DFT results

* CoCp2 adsorbed on bare Ge(100), with buckled dimers (p(2×2)), coverage 0.78 per nm², intact: r2SCAN+rVV10 (remark: partly dissociated, with a bond stretched by over 18%; a dense layer's value rather than a lone molecule's) shortest Co_ads–Ge_surf bond distance 2.33 Å, shortest C_ads–Ge_surf bond distance 2.08 Å, largest Δd(Co-C) on adsorption 1.478 Å, largest Δd(C-C) on adsorption -0.084 Å, largest Δd(C-H) on adsorption 0.014 Å